According to LDA, neutral $\mathrm{V_{La}}$ (7-fold site) in La$_{3}$InSn$_{3}$ (No. 2) (28-atom cell, from the pure elements) (remark: doubtful: it includes the strain energy of another functional's geometry) has a formation energy of 3.16 eV.